Calculations on fourfold vacancy beside Sr in polar HfO2 at Δμ(O) = −4.5 eV with VASP (PBEsol, Makov-Payne) yield a depth of the first electron of 1.27 eV and a correlation energy U of 0.336 eV.